DFT results

Crystal  Case  Functional  Remark  Shortest H–Mo bond length between adsorbate and surface [Å]  r(H–H) within the adsorbate [Å]
H2 adsorbed on Mo(110) precovered with 1.7 PhMe per nm²  1.75 nm² cell  rev-vdW-DF2  the search may have missed a lower arrangement of the layer  1.90  0.88